* O(2×1)/Mo(110) with threefold-hollow adsorption at θ_O = 0.5, Cl atom (in C3H7Cl2Si; bonded to Si; one of 2 alike) of reacted Si(nPr)Cl3 (split into C3H7Cl2Si (on O) and Cl (on Mo)), coverage 0.89 per nm²: r²SCAN ΔSCF on r²SCAN+rVV10 geometries (remark: not checked against measurements; other products may be lower) core-level Cl 2p3/2 binding-energy shift (relative to Cl bonded to Si in gaseous Si(nPr)Cl3, after adding the adsorbate-free surface's work function) -0.96 eV, initial-state part of the Cl 2p3/2 shift (relative to Cl bonded to Si in gaseous Si(nPr)Cl3, after adding the adsorbate-free surface's work function) 0.63 eV, final-state (screening) part of the Cl 2p3/2 shift (relative to Cl bonded to Si in gaseous Si(nPr)Cl3, after adding the adsorbate-free surface's work function) -1.59 eV
* 2H-MoSe2 (P63/mmc) with Ta on 12.5% of the Mo sites (2.0×10²¹ cm⁻³), bulk layered crystal, periodic array of neutral dopants, at the undoped r2SCAN+rVV10 lattice, no spin-orbit coupling: LAK on r²SCAN+rVV10 geometries (remark: not checked against measurements; the sampled k-points may miss some valleys) Fermi level below the valence band edge (undoped host with as many holes in jellium) 0.471 eV
* amorphous multicomponent oxide with In, Ga and Zn cations in a mole ratio of 1:1:2, In atom (bonded to 6 O at 2.07 to 2.22 Å), defect-free, quenched sample 6: HSE06 on r²SCAN geometries (remark: such values missed their lab check, which had only other elements; a learned potential made the glass) quadrupole coupling C_Q of ¹¹⁵In 74 MHz
* ZrO₂ (polar orthorhombic Pca2₁) doped with Ga on 6.25% of the cation sublattice and charge-balanced by vacancies on 1.56% of O sites, (001) film at -1% biaxial strain, one quasi-random Zr30Ga2O63 cell, single domain, axis 1 the long one and 3 along the polarization as counted from fluorite: DFT (PBEsol) (remark: not checked against measurements) piezoelectric constant d33,f of a clamped film (along its normal) -2.03 pm/V
* atomic oxygen incorporated interstitially just below the (111)-oriented Cu surface, 2.0 O atoms/nm², most stable site up to 2.15 Å deep: rev-vdW-DF2 largest displacement of a host atom 0.28 Å, strain energy of the host lattice 0.86 eV
* CoCp2 adsorbed on bare α-Al2O3(0001), coverage 0.73 per nm², intact: RPBE-D3//r²SCAN+rVV10 (remark: not checked against measurements; partly dissociated, with a bond stretched by over 18%; a dense layer's value rather than a lone molecule's) adsorption energy (negative if bound) -1.11 eV
* Al5W in P6322, r2SCAN structure: LAK + Boltzmann transport with a constant relaxation time (remark: the same calculation in r2SCAN missed its lab check on Hall coefficients for a constant mean free path) ordinary weak-field Hall coefficient at 295 K (negative if electron-like) (field along a) -4.54 ×10⁻¹⁰ m³/C, ordinary weak-field Hall coefficient at 295 K (negative if electron-like) (field along c) -0.827 ×10⁻¹⁰ m³/C, ordinary weak-field Hall coefficient at 295 K (negative if electron-like) (averaged over directions) -3.30 ×10⁻¹⁰ m³/C
* InP (indium(III) phosphide) in F4̄3m, #216, slip by 1/6[112̄] on the (111) plane, in the glide set, under 2% tensile biaxial strain in the plane: LDA on r²SCAN geometries (remark: not checked against measurements) unstable stacking fault energy (relaxed only along the normal) 1085 mJ/m², fault energy after the whole slip (relaxed only along the normal) 29.8 mJ/m²
* amorphous InGaZnO₄, O atom (bonded to 1 In and 2 Ga; 2.62 Å from the defect) at an O vacancy holding one H (charge -1; as H on metal; the missing O was bonded to 1 In, 1 Ga and 2 Zn; nearest metals Ga at 2.0 Å, In at 2.1 Å, Zn at 2.3 Å, Zn at 2.4 Å and In at 3.6 Å): HSE06 on r²SCAN geometries (remark: such values missed their lab check; a learned potential made the glass; it may ionize in a larger cell; metals trap two of the electrons, and in HSE06 such forms are almost never as stable as charge +1) quadrupole coupling C_Q of ¹⁷O 5.42 MHz
* TaSi₂ (tantalum disilicide) in P6₂22, #180, Fᵢ diffusion, in the slowest direction, nearly isotropic: r²SCAN + harmonic transition-state theory (remark: not checked against measurements; most of the impurity would be trapped at vacancies, so a measured diffusivity would be lower) log10 of the diffusivity in m²/s (100 °C) -14.6, log10 of the diffusivity in m²/s (400 °C) -11.0, log10 of the diffusivity in m²/s (800 °C) -9.4, activation energy of diffusion (Arrhenius slope at 400 °C) 0.60 eV, log10 of the diffusion prefactor D0 in m²/s (400 °C) -6.5
* gas-phase dissociative ionization e⁻ + Zr(NEtMe) → Zr⁺ + NEtMe + 2 e⁻: ωB97M-V//ωB97X-D3(BJ) (remark: not checked against measurements; a ground state's spin is unsure; an atom's spin-orbit lowering may be too small) thermochemical threshold energy at 0 K 9.94 eV
* SFBr⁻(g) → SBr(g) + F⁻(g): ωB97M-V//ωB97X-D3(BJ) (remark: not checked against measurements) dissociation energy at 0 K 2.03 eV
* baddeleyite-type hafnia, Br on the O site, on the O site with 3 Hf neighbours at a mean 2.08 Å, net spin 0 μB at charge +5 and 1 μB at charge +4: HSE06 hybrid DFT (remark: it has rearranged away from the named sites; one charge is never the lowest (negative U); an unsure charge correction; the host also self-traps holes; such energies were too low in their lab check) vertical photoionization energy (hole release from charge +5) 2.41 eV
* Nb₄AlC₃ MAX phase, r2SCAN structure: HSE06 + Boltzmann transport with a constant mean free path (remark: the same calculation in r2SCAN missed its lab check; so anisotropic that a polycrystal's value can lie far from the mean) apparent carrier density from the size of the mean Hall coefficient at 295 K 0.673 ×10²² cm⁻³, Hall mobility at 295 K per nm of mean free path 4.03 cm²/(V s)
* hydroxylated monoclinic ZrO2(-111), with 4.5 bridging OH per nm², reaction O-H* + HfCl4 → O-HfCl3* + HCl at a full inhibitor layer of bis(dimethylamino)dimethylsilane (bound by SiMe2(NMe2)2 + H* → SiC4H12N* + C2H7N; 2.3 per nm²), less one molecule per cell,, 1.33 nm² cell: optB88-vdW//r²SCAN+rVV10 (remark: not checked against measurements) transition-state energy (relative to the separated reactants) -1.99 eV, activation barrier (from the adsorbed state) 1.04 eV, shift of the transition-state energy by the inhibitor (inhibited less uninhibited surface, each at its best site) 0.11 eV, reaction energy (from the separated reactants to the adsorbed products) -2.41 eV, reaction energy (from the separated reactants to the separated products) -2.03 eV
* HF-induced splitting of Si(OSiH₃)F₂-OSiH₃ (SiO₂ model cluster) at its Si–O bond under aqueous conditions, 3 further explicit waters, etchant at 1 mol/L, associative path: ωB97M-V/C-PCM//B3LYP-D4 (remark: this method missed its lab check) Gibbs energy barrier at 25 °C (largest rise from the reactants or any minimum reached first) 49.2 kJ/mol, log10 of the Eyring rate per bond in s⁻¹ (25 °C, 1 mol/L of etchant) 4.2
* dissociative electron attachment to gas-phase SeI₃ yielding SeI₂⁻ + I: PBE0-D3(BJ)//ωB97X-D3(BJ) (remark: not checked against measurements) thermochemical threshold energy at 0 K -1.97 eV
* hexagonal lanthana, Ru on the La site, with the pure elements as reservoirs: HSE06 hybrid DFT (remark: a hybrid suits this metal reservoir poorly; not checked against measurements) formation energy with Fermi level at valence band top (charge -2) 14.32 eV, formation energy with Fermi level at valence band top (charge -3) 18.56 eV
* Zr(NMe2)4 adsorbed on fluorinated wurtzite ZnO(10-10), with 11.9 F per nm², coverage 0.50 per nm², intact: r²SCAN+rVV10 (remark: not checked against measurements; the surface is metastable, as it has a lower form; a bond of the surface opens) adsorption energy (negative if bound) -3.04 eV
* pristine TiN(100) against an amorphous SiO₂ surface carrying 4.1 OH groups per nm², initial uptake of MoCl5 after the inhibitor aniline (100 Pa; a layer with a one-molecule gap in each cell wherever it stays), precursor at 10 Pa: transition-state theory on rev-vdW-DF2//r²SCAN+rVV10 (no better than guessing on published processes) (remark: this method missed its lab check on sticking probabilities; first steps on ideal surfaces, not a film's selectivity; one patch of a glass that a learned potential made; the slab has a lower form; this approach missed its lab check on selectivity; uptake on SiO2 may be too low; uptake on TiN(100) is rough) log10 of the uptake rate on TiN(100) over that on SiO2 (250 °C) 2.0, log10 of the uptake rate on TiN(100) over that on SiO2 (400 °C) 2.3, log10 of the uptake rate on TiN(100) over that on SiO2 (550 °C) 2.1
* clean W(110), reaction [C4H7O]* + Mo(PhEt)2 → [C4H7O]Mo(PhEt)* + PhEt (Mo(PhEt)2 = bis(ethylbenzene)molybdenum) at a full inhibitor layer of butanal (bound by butanal → C4H7O* + ½ H2; 4.0 per nm²), 1.48 nm² cell: r²SCAN+rVV10 (remark: not checked against measurements; the separated products may be too high) reaction energy (from the separated reactants to the separated products) 1.26 eV
* isolated Sr adatom on free-standing graphene containing a Stone-Wales defect, where it lands: r²SCAN+rVV10 Bader charge of Sr 1.48 e, Hirshfeld moment of Sr 0.00 μB, net spin moment 0 μB, shortest Sr-C distance 2.49 Å
* amorphous TiO2, one Ne atom: PBE0-D3(BJ) on r²SCAN+rVV10 geometries (remark: not checked against measurements; a learned potential made the glass) solution energy at the lowest site (from the free gas, negative if bound, median over 5 cells) 0.31 eV
* amorphous multicomponent oxide with In, Ga and Zn cations in a mole ratio of 1:3:2, O atom (bonded to 2 Ga and 1 Zn; 2.67 Å from the defect) at interstitial H (charge +1; as a hydroxyl; nearest metals Zn at 2.4 Å, In at 2.5 Å, In at 2.8 Å, Ga at 2.9 Å and Zn at 2.9 Å): r2SCAN meta-GGA (remark: not checked against measurements; a learned potential made the glass; without the cell's charged background, about 0.2 eV higher per unit of positive charge; with the core hole its sign may differ) initial-state O 1s binding-energy shift (relative to its element's mean in the defect-free film) 0.36 eV, initial-state O 1s binding-energy shift (relative to the same atom without the defect) 0.00 eV